First-principles data

Calculations on a Ca2Cu2Sn(010) slab (C2/c, No. 15) (11.2 Å film) with HSE06 (remark: doubtful: it includes the strain energy of another functional's geometry) yield a surface energy γ of 0.80 J/m^2.
With r²SCAN+rVV10, we obtain for the (010) surface of MnAlB (C2/m) (7.3 Å film) a WF of 4.65 eV.
Calculations on Ca2MgPAs (Cmc21, No. 36) with PBEsol yield a formation enthalpy of -1.08 eV per atom.
Calculations on Sb substituting for P (site 2 of 2) in CaP2N4 (Cc) (1 in 8) with LDA yield a calculated largest spacing between adjacent energy levels near the Fermi level of 2.310 eV and a calculated gap between the highest occupied and lowest unoccupied levels of 2.310 eV.
With PBEsol, we obtain for Ta2VRu5 (Pbam, No. 55) a DOS within ~0.4 eV of E_F of 0.570 states/eV per atom, an arithmetic mean of the Voigt and Reuss shear moduli of 119.8 GPa, a Hill-averaged Young's modulus of 315.3 GPa, a Poisson's ratio ν_H in the Hill approximation of 0.316, an isotropic aggregate V_P of 5.795 km/s and a transverse elastic wave velocity in the polycrystal of 3.006 km/s.
With v2-sregTM, we obtain for a neutral N interstitial in Pt2Pd9Cu (P4/mmm) (48-atom cell) a DOS within ~0.4 eV of E_F of 1.405 states/eV per atom.
With r2SCAN, we obtain for a neutral vacant iridium site in Ti2IrRh9 (P4/mmm, No. 123) (48-atom cell) a mean outward displacement of first-shell atoms from the defect site of -0.009 Å and a maximum change in position of a host atom of 0.103 Å.
Calculations on a neutral vacant indium site (site 1 of 2) in Pd12AuIn3 (P4/mmm, No. 123) (32-atom cell) with rev-vdW-DF2 yield a DOS within ~0.4 eV of E_F of 0.927 states/eV per atom.
With r2SCAN, we obtain for Ag5Al4 (I4/mmm, No. 139) a DOS within ~0.4 eV of E_F of 0.321 states/eV per atom.
With r²SCAN+D3(BJ), we obtain for tantalum incorporated on the titanium sublattice (site 1 of 2) in Ti4AlSiC2 (P-6m2, No. 187) (1 in 16) a DOS within ~0.4 eV of E_F of 0.370 states/eV per atom.
Calculations on a Heusler FeCo2Ga(110) slab (8.0 Å film) with rev-vdW-DF2 (remark: doubtful: it includes the strain energy of another functional's geometry) yield a surface energy γ of 2.32 J/m^2.
Calculations on a neutral vacant carbon site in Sc2C (R-3m, No. 166) (36-atom cell) with r2SCAN yield a mean outward displacement of first-shell atoms from the defect site of 0.101 Å and a maximum change in position of a host atom of 0.102 Å.
Calculations on a ZrTiO4(001) slab (P21, No. 4) (15.3 Å film) with SCAN yield an IP of 4.09 eV.
Calculations on aluminum incorporated on the silicon sublattice in K2SiP2 (Ibam, No. 72) (1 in 6) with vdW-DF-cx yield a calculated largest spacing between adjacent energy levels near the Fermi level of 1.323 eV and a calculated gap between the highest occupied and lowest unoccupied levels of 0.000 eV.
Calculations on a RuCoCu2(110) slab (P4/mmm, No. 123) (7.1 Å film) with HSE06 yield a total magnetic moment per atom of 1.01 μ_B/atom.
Calculations on neutral boron in an interstitial position in Ca2IrCuN (P4/mmm, No. 123) (30-atom cell) with HSE06 yield a DOS within ~0.4 eV of E_F of 0.264 states/eV per atom.
With PBEsol, we obtain for a CsRbOsO4(100) slab (I-4, No. 82) (13.2 Å film) a surface energy γ of 0.15 J/m^2.
With r2SCAN, we obtain for the (11-20) surface of RbCaCl3 (R3c) (3.8 Å film) a surface energy γ of 0.31 J/m^2.
Calculations on a CoPS(010) slab (P21/c, No. 14) (10.7 Å film) with PBEsol yield an electron affinity χ of 4.92 eV.
With r2SCAN, we obtain for a neutral Ir vacancy in ZrTa2Ir2Ga2 (R-3m) (28-atom cell) a mean outward displacement of first-shell atoms from the defect site of -0.106 Å and a maximum change in position of a host atom of 0.179 Å.
With rSCAN, we obtain for Mg2CdY3PtCu2 (Amm2, No. 38) (remark: doubtful: it includes the strain energy of another functional's geometry) a ΔH_mix relative to Mg3Y3PtCu2 (P-62m) and Cd3Y3PtCu2 (P-62m) of -8.562 meV per atom.
With r2SCAN, we obtain for a neutral S vacancy (site 1 of 8) in HgZn7S8 (Cm) (32-atom cell, from the pure elements) a defect formation enthalpy ΔH_f of 4.19 eV.
Calculations on a Co3PdNi2(110) slab (P4/mmm, No. 123) (3.5 Å film) with PBEsol yield a DOS within ~0.2 eV of E_F of 1.352 states/eV per atom, a spin polarisation near the Fermi level of -76.78 % and a highest spin magnetic moment among all atomic sites of 1.957 μ_B.
Calculations on a BaMgY2O5(100) slab (Immm, No. 71) (7.5 Å film) with mBEEF yield an IP of 4.39 eV.
Calculations on silicon incorporated on the aluminum sublattice in TiRuRhAl (F-43m, No. 216) (1 in 8) with mBEEF (remark: doubtful: it includes the strain energy of another functional's geometry) yield a substitutional energy of 0.82 eV.
With r²SCAN+D3(BJ), we obtain for a sheet of Mo2ReS5Te (Cm) (1 layer) a DOS within ~0.2 eV of E_F of 0.428 states/eV per atom.
Calculations on a RhPt(101) slab (P4/nmm, No. 129) (10.2 Å film) with HSE06 yield a calculated band gap of 0.00 eV.
Calculations on rhenium incorporated on the tin sublattice in SnSb2Te4 (R-3m, No. 166) (1 in 4) with optB86b-vdW yield a total magnetization of the cell of 1.004 μ_B and a highest spin magnetic moment among all atomic sites of 0.631 μ_B.
With PBEsol, we obtain for a V4Ru4Ni5(100) slab (I4/m, No. 87) (4.6 Å film) a WF of 4.33 eV.
Calculations on BaBiAgSSe2 (Cmcm, No. 63) with r2SCAN yield a CBM effective mass of 0.34 m0.
Calculations on a GaAl3As3Sb(11-20) slab (P3m1, No. 156) (6.1 Å film) with HSE06 yield a calculated band gap of 1.28 eV.
Calculations on Nb3Ru (Fm-3m, No. 225) with r2SCAN (remark: doubtful: the k-mesh, or the interpolation on it, may be too coarse) yield a DOS within ~0.4 eV of E_F of 0.598 states/eV per atom.